First-principles data

tetragonal V₄Mo₃Pd in P4/mmm, No. 123 by DFT-r2SCAN -> E_f -0.13 eV atom⁻¹
Ba4GdIr3O12 in C2/m by DFT-r2SCAN -> E_f -2.21 eV atom⁻¹